First-principles data

- hcp Co, (10-10) face, t_film = 10.6 Å: PBEsol work function 4.85 eV; vs experiment: Co (hcp, P63/mmc): work function 5 eV
- MoCoS2Se2 (Cm), 2D sheet, 2L: LDA work function 4.84 eV
- Sn8AuPd (C222), (010) face, t_film = 11.7 Å: WC work function 4.13 eV
- Al3NiPtTi (Amm2), (010) face, t_film = 7.8 Å: PBEsol work function 4.45 eV